Calculated properties

When *CH3CH2OH → *CH3CHOH + *H on CH2CHCHCH2*-precovered Ru(0001), 2.0 CH2CHCHCH2* nm⁻² (1.02 nm² cell) is calculated with RPBE//rev-vdW-DF2, the reverse activation energy relative to the separately adsorbed products is 0.77 eV. When the reaction SiH2Cl2* → SiH2Cl* + Cl* on Si-terminated IrSi(011) (axes b < a < c) precovered with 8.9 Cl per nm² (1.57 nm² cell) is calculated with RPBE//rev-vdW-DF2 (remark: the layer rearranges into a higher form than its reference, and a lower one may exist), the reverse activation energy relative to the separately adsorbed products is 0.45 eV and the transition-state energy referenced to the vapor-phase reactant is 2.27 eV.